| compound | symmetry | system | method | remark | result |
|---|---|---|---|---|---|
| ScZr4Se8 | R-3m | neutral Se-site vacancy (V_Se) (3-fold site), 26 atoms per supercell, pure elements as reference | PBEsol | - | ΔE_f 3.58 eV |
| Fe5Rh | - | film with its surfaces parallel to the (100) planes, t ≈ 13 Å, outermost Fe atoms replaced with Os | TM | - | net spin moment 1.65 Bohr magnetons per atom |
| Mo2P | I4/mcm | - | HSE06 | - | computed VBM–CBM gap 0.00 eV |
| In3Ga2N5 | Imm2 | - | TASK | - | computed maximum gap around the Fermi energy 0.961 eV; computed energy gap between occupied and unoccupied states 0.961 eV |
| ZrIrPdAl(110) | F-43m | thickness t = 6.7 Å | r2SCAN+rVV10 | - | vacuum work function 4.22 eV |
| SrMg2PtIn(100) | I4mm | thickness t = 10.9 Å | r2SCAN+SOC | - | vacuum work function 3.24 eV |
| Pb2Cd6Se4TeS3 | Fmm2 | - | WC | doubtful: it includes the strain energy of another functional's geometry | ΔE_f -0.47 eV per atom |
| Hg2Zn6Se5STe2 | P1 | close pair | TM | doubtful: it includes the strain energy of another functional's geometry | pairwise interaction energy ΔE_int (positive = repulsive) -0.087 eV |
| V3Ru(001) | Cmcm | thickness t = 6.3 Å | WC | doubtful: it includes the strain energy of another functional's geometry | specific surface energy 3.26 J/m^2 |
| ZnWO4 | - | (001) film, about 8 Å thick ({101} on the underlying tetragonal axes), with Se for the outermost O | PBEsol | - | vacuum work function 5.67 eV |
| AgZnGa | P3m1 | - | BEEF-vdW | - | volume 17.7 Å3/atom |
| HfNi3Ge2 | P63/mmc | - | r2SCAN+rVV10 | doubtful: it includes the strain energy of another functional's geometry | ΔE_f -0.50 eV per atom |
| CsVSe3 | C2221 | - | LDA | doubtful: it includes the strain energy of another functional's geometry | ΔE_f -0.88 eV per atom |
| K2NiF4-type dibarium stannate | - | substitutional Na impurity at the Ba site (Na_Ba), 1 out of 10 | HSE06 | - | computed maximum gap around the Fermi energy 4.057 eV; computed energy gap between occupied and unoccupied states 0.000 eV; M_tot per cell 1 Bohr magnetons; largest atomic spin magnetic moment 0.127 Bohr magnetons |
| CoNi3 | P-6m2 | neutral Ni antisite on the Co site (Ni_Co), Ni-rich limit, 36-atom supercell | PBEsol | - | ΔE_f 0.12 eV |
| D022 titanium trialuminide | - | substitutional vanadium impurity at the Al site (site 2 of 2), 1 out of 27 | HSEsol | - | DOS within ~0.4 eV of E_F 0.370 states/eV per atom |
| RbICl6 | C2/m | substitutional F impurity at the Cl site (F_Cl) (site 1 of 2), 1 out of 24 | HSE06 | doubtful: the cells may differ in a second way, such as a distortion that only some of them made, so their differences needn't come from the stated change | computed maximum gap around the Fermi energy 2.489 eV; computed energy gap between occupied and unoccupied states 2.489 eV |
| Cu3Nb2O8 | P-1 | substitutional Ga impurity at the Nb site (Ga_Nb), 1 out of 4 | r2SCAN+D3(BJ)-ATM | not the ground state | M_tot per cell 4 Bohr magnetons; largest atomic spin magnetic moment 0.667 Bohr magnetons |
| CoCu3In6 | P3m1 | - | r2SCAN | - | ΔE_f 0.00 eV per atom |
| MnFeSn4 | I422 | (100) surface, 9.7 Å film | PBEsol | - | mean nearest-neighbor separation 2.620 Å; separation of the film's two opposite outermost atomic planes 8.780 Å; shortest nearest-neighbor distance 2.578 Å |
| RbHgBiBr6 | P312 | neutral Ar interstitial, 27-atom cell | PBEsol+D3(BJ) | - | computed maximum gap around the Fermi energy 2.433 eV; computed energy gap between occupied and unoccupied states 2.433 eV |
| Al2AsSb | I-42d | - | MACE-MPA-0 (machine-learned potential) | - | bulk modulus B 61 GPa |
| Mg2Cd2STe3(010) | Cm | thickness t = 6.7 Å | r2SCAN | - | computed minimum direct band gap 2.424 eV |
| Pb5SSe2Te2 | Immm | (001) surface, 11.0 Å film | vdW-DF2 | doubtful: it includes the strain energy of another functional's geometry | specific surface energy 0.51 J/m^2 |